1. zero-bias junction of FE HfO$_{2}$(001) (Pca2_1) with Ti-terminated TiC(111) on both sides, 8-cation-layer film, NaCl-type TiC coherently strained to it, single domain, atomically abrupt interfaces, cubic fluorite as the polarization reference: RPBE on r2SCAN+rVV10 geometries (remark: the same calculation in r2SCAN+rVV10 missed its lab check; includes any change in the interface's bonding) change in the interfacial barrier E$_{C}$ − E$_{F}$ on ferroelectric switching (P away from minus toward the electrode) 0.50 eV
2. 2×2 Al-adatom reconstruction of clean AlN(0001), reaction Si2H6(g) → SiH3* + SiH3* (dissociative adsorption; SiH3 goes to the Al adatom and SiH3 to the Al rest atom) at an adatom and the nearest rest atom (bare Al and bare Al), computational cell spanning 1.00 nm^2: HSE06-D3(BJ)//r2SCAN+rVV10 (remark: its k-points omit Γ, so the gap may be too wide; the saddle may be that of another motion) theoretical transition-state bandgap of the thin slab with surface states included 1.88 eV
3. Al1 Ni3 [Pm$\bar{3}$m], randomly placed Ni atoms on Al sites, defect site fraction 2.9/100 overall, 12% on Al sites, spin-polarized with FM initial guess: r2SCAN on PBEsol geometries (remark: any ferromagnetism of this host is weak, and may not be real; this functional tends to overestimate metals' moments) magnetic moment magnitude averaged over atoms 0.31 μB, highest absolute value of the atom-resolved magnetic moments m$_{i}$ 0.88 μB
4. amorphous indium-gallium oxide (1:5 In:Ga), O atom (bonded to 1 In and 2 Ga at 1.84 to 2.18 Å), non-defective cell, melt-quench realization 3: DFT-r2SCAN (remark: such values missed their lab check; a learned potential made the glass) ¹⁷O quadrupolar coupling constant C_Q -5.58 MHz, quadrupole asymmetry parameter η 0.86
5. 6-atom Sb cluster on hydroxylated monoclinic HfO$_{2}$($\bar{1}$11), with 2.3 terminal OH and 2.3 bridging OH per nm², lowest-energy isomer identified, without surface reaction: r2SCAN+rVV10 (remark: this method missed its lab check) energy gain per atom on clustering of isolated adatoms (positive if clustering is favourable) 1.54 eV, energy to remove one atom from the cluster as an isolated adatom 1.97 eV, binding energy per atom relative to free atoms (positive = bound) 2.43 eV, fragmentation energy into adsorbed clusters of 4 and 2 atoms 0.76 eV, fragmentation energy into adsorbed clusters of 3 and 3 atoms 1.47 eV
6. polar orthorhombic HfO$_{2}$ (space group Pca2_1) with 12.5% of the cations replaced by Y and 6.25% by W, fully relaxed Hf$_{26}$Y$_{4}$W$_{2}$O$_{64}$ supercell, one special quasi-random structure: r2SCAN+rVV10 ρ 9.814 g cm⁻³, effective polar phonon frequency 296 cm^-1
7. the gas-phase silylation CrO2Cl2 + Si2Cl6 → CrO2(SiCl3)Cl + SiCl4: PBE0-D3(BJ)//ωB97X-D3(BJ) (remark: not checked against measurements; a species has a lower, rearranged form) heat of reaction ΔH at 298 K -34.1 kJ mol⁻¹
8. (101) facet of SiO$_{2}$ in the α-cristobalite phase capped with 4.9 NH$_{2}$ per nm², adsorbed product of the step N-H* + Sn(NMe2)4 → N-Sn(NMe2)3* + HNMe2, at a coverage of 0.61/nm²: r2SCAN on r2SCAN+rVV10 geometries (remark: one of several forms of this termination; the surface is metastable, as it has a lower form; the product may have lower forms) vacuum level (VL) shift due to the adsorbate, referenced to the adsorbate-free surface 0.31 eV
9. free-standing ZrO$_{2}$ slab (parent phase: antipolar orthorhombic Pbca, orientation: (100), cation layers: 6), hkl in the 10.1 × 5.3 × 5.1 Å cell setting, 2 NH$_{3}$/27 Å² adsorbed on each face: r2SCAN on r2SCAN+rVV10 geometries (remark: not checked against measurements; the bare film is only metastable) average adsorption energy E$_{ads}$ per NH$_{3}$ molecule, referenced to the clean slab (negative if favourable) -1.164 eV
10. pristine Mo(110) slab, band of the skeletal bend at CH bonded to two C and two Mo (mixed with the skeletal bend at C bonded to two C and two Mo; the higher in wavenumber of 2 such; one mode per cell) at the reacting site after the step C5H5* → C5H4* + H* (earlier: Cp is adsorbed alone), slab model with a cell area of 1.1 nm²: rev-vdW-DF2 (remark: not checked against measurements; the product may have lower forms) IR intensity per cell from the dynamic dipole normal to the surface 0.3 km/mol
11. SiCl$_{2}$* → SiCl* + Cl* on Co/Si-terminated CoSi$_{2}$(110): harmonic transition-state theory on optB88-vdW//rev-vdW-DF2 (remark: the same calculation in rev-vdW-DF2 missed its lab check on barriers) log10(k$_{f}$/s⁻¹) at 200 °C 7.9, log10(k$_{f}$/s⁻¹) at 300 °C 8.7, log10(k$_{f}$/s⁻¹) at 400 °C 9.3, log10 of the reverse rate constant in s⁻¹ at 300 °C, per site at unit coverages 6.1, log10 of the reactive uptake coefficient per gas-surface collision at T = 300 °C 0.0
12. amorphous Ga$_{2}$O$_{3}$, O atom (bonded to 3 Ga; 2.66 Å from the defect) at an O vacancy holding one H (charge -1; as H on metal; the missing O was bonded to 3 Ga; nearest metals Ga at 1.7 Å, Ga at 1.9 Å, Ga at 2.1 Å, Ga at 3.1 Å and Ga at 3.3 Å): HSE06 on r2SCAN geometries (remark: such values missed their lab check; a learned potential made the glass; metals trap two of the electrons; includes a lasting rearrangement of the glass) ¹⁷O quadrupolar coupling constant C_Q 6.53 MHz
13. amorphous In-Zn oxide (In:Zn = 1:5), O atom (bonded to 4 Zn; 3.61 Å from the defect) at an O vacancy (charge 0; the missing O was bonded to 4 Zn; nearest metals Zn at 1.7 Å, Zn at 1.8 Å, Zn at 1.9 Å, Zn at 2.1 Å and Zn at 3.2 Å): DFT-r2SCAN (remark: not checked against measurements; a learned potential made the glass; it may ionize in a larger cell; with the core hole its sign may differ) O 1s binding energy shift in the initial-state approximation, relative to the O mean in the pristine film 0.00 eV, change in the atom's initial-state O 1s binding energy on introducing the defect 0.01 eV
14. AlH$_{2}$* → AlH* + H* on Al/Ru-terminated RuAl(110): r2SCAN+rVV10//rev-vdW-DF2 (remark: this method puts whole depositions too far uphill; the slab's lower magnetic state isn't used) reaction energy for separately adsorbed reactants and products -0.18 eV
15. Ti5Si3 [P63/mcm], dissolved Bi, rich limits set by the pure elements or spontaneous vacancies, ignoring other compounds: RPBE on r2SCAN geometries (remark: the same calculation in r2SCAN missed its lab check) activation energy for Ti-vacancy-mediated diffusion at equilibrium under Ti-rich conditions, referenced to the most stable site 7.59 eV, activation energy for Ti-vacancy-mediated diffusion at equilibrium under Si-rich conditions, referenced to the most stable site 3.37 eV
16. SnO$_{2}$(110) (rutile, initially clean) + 1.6 HBr(ads) per nm², in-plane supercell area: 1.29 nm2: r2SCAN+rVV10 (remark: from a provisional projection; sensitive to the slab's thickness) ICOHP_avg,before of retained Sn–O back bonds for surface Sn that ends up bonded to 1 added Br -5.00 eV, mean ICOHP of the intact Sn–O back bonds after modification, for surface Sn bonded to 1 added Br -4.37 eV
17. SiHCl3 adsorbed on Si-terminated IrSi(011) (axes b < a < c) precovered with 2.5 CH2CHCH2 per nm², periodic surface cell of 1.57 square nanometres: optB88-vdW//rev-vdW-DF2 (remark: the same calculation in rev-vdW-DF2 missed its lab check on clean surfaces) binding energy to the surface (negative if bound) -0.52 eV, change in E$_{ads}$ with respect to the pristine surface (positive = less strongly bound) 0.03 eV
18. reaction Sc(N(CH3)2)3* → Sc(N(CH3)2)2* + N(CH3)2* on Al/Sc-terminated Al3Sc(111) precovered with 3.4 CH3CH(CH2)CH3 per nm², periodic surface cell of 2.03 square nanometres: RPBE//rev-vdW-DF2 (remark: the saddle has no imaginary mode on a rigid slab; it binds differently on the clean surface) change in transition-state energy from the clean surface, with both energies relative to the gas 4.68 eV
19. a bilayer of ZrSSe (S-Zr-Se from the bottom) sliding from AbC AcB to AbC BaC stacking, sites lettered from the bottom, anions in capitals: r2SCAN+rVV10 (remark: not checked against measurements) sliding energy barrier per unit cell out of AbC AcB stacking 11.24 meV per unit cell, maximum lateral shear stress between the layers, starting from AbC BaC stacking 254 MPa
20. pristine iridium (111) substrate, I atom (bonded to Ti, and to Ir of the surface) of intact adsorbed TiI4, at a coverage of 0.98/nm²: r2SCAN+rVV10 (remark: partly dissociated, with a bond stretched by over 18%; at best metastable, as a reacted form is lower) I–Ti bond length 2.75 Å, I–Ir(surf) bond length 2.76 Å, vertical position with respect to the top non-H surface atom prior to adsorption 2.8 Å
21. the aqueous cleavage of the Si-O bond of Si(OH)2F-OSiH3 (a cluster model of SiO2) by HF, 4 further explicit waters, etchant at 1 mol/L, associative path: ωB97M-V/SMD//B3LYP-D4 (remark: this method missed its lab check) Gibbs free energy barrier at 25 °C (largest rise from the reactants or any preceding minimum) 38.6 kJ mol⁻¹, log₁₀(k$_{TST}$/s⁻¹) per bond (25 °C, [etchant] = 1 M) 6.0, log k$_{2}$ (Eyring, per bond, k$_{2}$ in M⁻¹ s⁻¹, 25 °C, infinite dilution) 6.0
22. Mg atom occupying an Ta site in amorphous Ta$_{39}$Al$_{14}$N$_{47}$, averaged over the different sites: DFT-r2SCAN (remark: not checked against measurements; a learned potential made the glass; other atoms move most in some hops; sites were chosen for an easy hop of the host's atom) E$_{m}$ (hop into adjacent Ta vacancy) 0.43 eV, vacancy-hop activation energy relative to Ta self-diffusion (migration barrier difference minus binding energy) -1.02 eV
23. bare TiN(100) surface, N atom (in C2H6N; bonded to 2 C, and to Ti of the surface) of the adsorbed product of the step W(NtBu)2(NMe2)2 → W(NtBu)2(NMe2)* + NMe2*, at a coverage of 0.86/nm²: RPBE ΔSCF on r2SCAN+rVV10 geometries (remark: not checked against measurements; the product may have lower forms) core-level N 1s binding-energy shift (relative to N bonded to 2 C and W in gaseous W(NtBu)2(NMe2)2, after adding the adsorbate-free surface's work function) -2.80 eV
24. amorphous multicomponent oxide with In, Ga and Zn cations in a mole ratio of 1:3:6, O atom (bonded to 1 Ga and 3 Zn at 1.91 to 2.10 Å), non-defective cell, melt-quench realization 6: DFT-r2SCAN (remark: such values missed their lab check; a learned potential made the glass; the sign means little, as η is near 1) ¹⁷O quadrupolar coupling constant C_Q -2.42 MHz, quadrupole asymmetry parameter η 0.93